First-principles data

Hf4 Si4 Ta1 W3 (space group I-42m, no. 121), (001)-plane biaxial strain: -2.25% by HISS => volume per atom 16.3 Å³/atom
TaW2Ru (space group Pm) by PET-OMAD-S (machine-learned potential) => volume per atom 15.6 Å³/atom